Within PBE0-D3(BJ), the gas-phase reaction Al(CH3CH(CH2)CH3)2(EtCp) → AlH(CH3CH(CH2)CH3)(EtCp) + CH3C(CH2)CH3 (remark: the same calculation in ωB97M-V missed its lab check) is found to have a reaction enthalpy at 298 K of 109.1 kJ/mol and a reaction entropy at 298 K and 1 bar of 186 J/(mol K).